Q: What does one-shot HSE06 on r²SCAN+rVV10 orbitals and geometries give for a free-standing (112) film of 7 cation layers cut from tetragonal (P42/nmc) HfO2 (indexed on a 3.6 × 3.6 × 5.2 Å cell, bare) (remark: not checked against measurements; the film left that phase as it relaxed, and what it became depends on the search; the k-mesh can miss a band edge)?
A: The ionization energy of the surface with the higher vacuum level is 7.46 eV, the IE (lower-E$_{vac}$ face) is 7.28 eV, the electron affinity referenced to the higher of the slab's two vacuum levels is 1.96 eV, the electron affinity χ at the face with the lower vacuum level is 1.79 eV and the calculated bandgap (counting any surface states) is 5.50 eV.

Task: estimate the r²SCAN+rVV10 result for a vacuum-separated Hf$_{0.5}$Zr$_{0.5}$O$_{2}$ (111) slab containing 5 cation layers and constructed from the monoclinic structure (space group P21/c) (alternating Hf/Zr layers, coverage of 4 H$_{2}$O per 49 Å² surface cell on each side) (remark: the same calculation in HSE06 missed its lab check; sensitive to the arrangement of H; the k-mesh can miss a band edge).
Answer: ionization energy from the bulk VBM at the surface with the higher vacuum level 6.41 eV and bulk-referenced ionization potential on the side with the lower vacuum level 6.29 eV

Q: What does HSE06 on r²SCAN+rVV10 geometries give for a slab model of the tetragonal ZrO$_{2}$ (110) surface (P42/nmc, free-standing, 6 cation layers) (hkl for a 3.6 × 3.6 × 5.2 Å cell, 2×1 in-plane cell, bare, symmetry enforced) (remark: this method missed its lab check; keeps its phase only while its symmetry is held; the k-mesh can miss a band edge)?
A: The depth of the bulk valence band maximum below the average of the two surface vacuum levels is 9.24 eV.